- HCHO adsorbed on Hf/N-terminated HfN(100): r²SCAN+rVV10//rev-vdW-DF2 (remark: the same calculation in rev-vdW-DF2 missed its lab check on binding energies; the program warned about an electronic state) harmonic free energy of adsorption at 10 Pa (200 °C) -1.61 eV, harmonic free energy of adsorption at 10 Pa (300 °C) -1.36 eV, harmonic free energy of adsorption at 10 Pa (400 °C) -1.11 eV